DFT results

We ran HSE06 on orthorhombic Ta3Pt5 in Cmmm, no. 65 and found that its theoretical electronic band gap is 0.00 eV.

When a (110) film of Zr2Al3 (about 9 Å thick ({210} on the underlying cubic axes), with Sn for the outermost Al) is calculated with HSE06, the WF is 3.72 eV.

We ran PBEsol on Ga substituting for Nb (12-fold site) in Nb5Te4 in I4/m (1 in 25) and found that its density of electronic states g(E) within roughly 0.4 eV on either side of the Fermi level is 0.643 states/eV per atom.

When a neutral Ge-on-Se antisite defect in rhombohedral ordered GeSe0.5Te0.5 in R3m, no. 160 (supercell size: 28 atoms, reference: pure elements) is calculated with HSE06 (remark: doubtful: it includes the strain energy of another functional's geometry), the formation energy E_f is 1.85 eV.

We ran r²SCAN on a Mn dopant on a Ti site in tetragonal Ti2VAu in P4_2/mmc, no. 131 (1 out of 16) and found that its spin polarisation of the electronic states near the Fermi level is 10.32 % and its maximum local spin moment is 3.248 Bohr magnetons.

When the (100) facet of orthorhombic SrAg4Ge2 in Cmmm, no. 65 (thickness t = 11.0 Å) is calculated with r²SCAN (remark: doubtful), the density of electronic states g(E) within roughly 0.2 eV on either side of the Fermi level is 0.347 states/eV per atom.

We ran HISS on the (110) facet of tetragonal Pb4SnS5 in I4/m, no. 87 (thickness t = 6.6 Å) and found that its ionisation energy is 4.62 eV.

We ran PBEsol on the (100) facet of orthorhombic Cu2GeSSe2 in Cmc2_1, no. 36 (thickness t = 11.5 Å) and found that its E_vac − E_CBM is 4.30 eV.

When the (101) facet of tetragonal BaCaPb in P4/nmm, no. 129 (thickness t = 13.3 Å) is calculated with r²SCAN, the E_vac − E_CBM is 3.73 eV.

We ran r²SCAN on the (001) facet of monoclinic YAu3Ga2 in C2/m, no. 12 (thickness t = 12.7 Å) and found that its ⟨dNN⟩ is 2.627 Å, its slab thickness between the outermost nuclei is 11.12 Å and its shortest interatomic distance is 2.459 Å.

We ran SevenNet-0 (machine-learned potential) on rhombohedral Sc6ReO12 in R-3, no. 148 and found that its volume per atom is 11.6 Å^3/atom.

When Mg substituting for Cd in CdHg2STe2 in Cm (1 in 6) is calculated with r²SCAN, the a-axis lattice constant is 7.725 Å, the lattice constant b is 13.44 Å, the lattice constant c is 7.334 Å, the mean distance between the dopant and its 4 nearest neighbours is 2.644 Å and the ΔV/V (per-atom volumes) is -0.418 %.